{"compound": "Ir(111) surface with a 1/4 ML (2×2) oxygen overlayer in fcc hollow sites", "system": "S atom (bonded to O and 2 Cl, and to Ir of the surface) of intact adsorbed SOCl2, areal coverage of 0.98 per square nanometer", "method": "r²SCAN on r²SCAN+rVV10 geometries", "remark": "at best metastable, as a reacted form is lower", "Bader charge of S (ground state) [e]": 1.59, "Bader charge of S (with the core hole, counting its charge) [e]": 1.13, "adsorbate's gain of Bader electrons with the core hole (which overstates the charge transfer)": 1.04}
{"compound": "amorphous In-Ga-O with In:Ga = 2:1", "system": "In atom (bonded to 6 O; 3.72 Å from the defect) at an O vacancy (charge 0; the missing O was bonded to 2 In and 2 Ga; nearest metals Ga at 1.6 Å, Ga at 1.7 Å, In at 2.6 Å, In at 2.8 Å and Ga at 3.4 Å)", "method": "DFT (r2SCAN)", "remark": "not checked against measurements; a learned potential made the glass; includes a lasting rearrangement of the glass; with the core hole its sign may differ", "initial-state In 1s binding-energy shift (relative to its element's mean in the defect-free film) [eV]": -0.06, "initial-state In 1s binding-energy shift (relative to the same atom without the defect) [eV]": 0.17}